{"compound": "Nb4ZrB6", "space_group": "Cmmm", "method": "DFT-PBEsol", "mean atomic volume [Å^3/atom]": 11}